rhombohedral Cu₃Sn intermetallic (space group #166) by DFT (r2SCAN) → unscreened Drude ħω_p 5.45 eV, lowest unscreened intraband plasma energy over electric-field directions 5.33 eV, energy of the lowest plasmon mode 13.95 eV, LSPR quality factor −ε′/ε″ (λ = 633 nm) 0.71, opaque-surface solar absorptance α_sol 26 %, fraction of daylight transmitted by a 10-nm-thick film 17 %
K4P2S6·4H2O (space group P21/c) by DFT (r2SCAN) → electron effective mass 0.80 mₑ
Yb2Se3 (space group Fddd) by r2SCAN+rVV10 → volume-normalised absorption cross-section of a small spherical particle in water over 400–700 nm 4.7 μm²/μm³, volume-normalised absorption cross-section of a small spherical particle in water over 700–1350 nm 16 μm²/μm³
triclinic K₄O₁₉S₄V₂ (space group #2) by DFT (r2SCAN) → elastic tensor component C45 0.3 GPa, elastic tensor component C46 0.9 GPa, elastic tensor component C56 2.2 GPa
CrNi14Rh (space group Amm2) by DFT (r2SCAN) → magnetic moment at the Cr site 2.52 μB, magnetic moment at the Rh site 0.34 μB
monoclinic TaW₈Mo₃ intermetallic (space group #12) by DFT (r2SCAN) → incompressibility 298 GPa
monoclinic titanium vanadium manganese arsenide (TiVMn₂As₄) (space group #10) by DFT (r2SCAN) → Ti 3d electron count per atom (filled states) 2.9, DOS-weighted average of E − EF over occupied Ti 3d states -2.27 eV, V 3d electron count per atom (filled states) 3.9, DOS-weighted average of E − EF over occupied V 3d states -1.98 eV, Mn 3d electron count per atom (filled states) 5.5, DOS-weighted average of E − EF over occupied Mn 3d states -3.38 eV
orthorhombic LaYCoCu intermetallic (space group #38) by DFT (r2SCAN) → interband part of Im ε(ω) at a photon energy of 3 eV 12, interband part of Im ε(ω) at a photon energy of 5 eV 6.5